Formula, Symmetry, Case, Theory, ¹⁴N nuclear quadrupole coupling constant [MHz], ∫(ρ↑ − ρ↓) dV over the atom's Voronoi cell [electrons]
wurtzite AlN, P6₃mc, "Ca-vacancy pair (Ca_Al–V_N), charge -1, spin 1/2, about C1 symmetry, nucleus: N with 4 Al at 1.87 to 1.93 Å, 4.84 Å from the atom with the most spin", r2SCAN on HSE06 geometries, 0.19, 0.043
β-Si3N4, P63/m, "Rh on Si's site, charge -2, spin 3/2, about Cs symmetry, nucleus: N with 3 Si at 1.71 to 1.74 Å, 4.53 Å from the atom with the most spin", r2SCAN on HSE06 geometries, -2.27, 0.015
hexagonal GaN, -, "Zn-Zn pair (Zn_Ga–Zn_Ga), charge -1, spin 1/2, about Cs symmetry, nucleus: N with 2 Ga at 1.92 to 1.93 Å and 2 Zn at 2.06 to 2.07 Å, with the most spin", r2SCAN on HSE06 geometries, 2.91, 0.441